DFT results

| Formula | Method | Remark | Result |
|---|---|---|---|
| C2/c Y2SiO5(10-1) on P63/mmc InGaO3(10-10) | r2SCAN+rVV10 | - | W_sep 1.21 J/m^2; minimum distance across the interface d_min 1.88 Å; interfacial dipole 1.01 eV |
| RuAl(110) on GdAlO3(100) | r2SCAN+rVV10 | this method failed a lab check: work of separation | W_sep 1.70 J/m^2 |
| F-43m GaP(110) on R-3c NdAlO3(10-14) | r2SCAN+rVV10 | - | W_sep 0.776 J/m^2; minimum distance across the interface d_min 1.96 Å; interfacial dipole 0.743 eV |
| SiC(110) [F-43m] on RuAl2(111) | r2SCAN+rVV10 | - | W_sep 3.07 J/m^2; minimum distance across the interface d_min 1.91 Å; interfacial dipole 0.944 eV |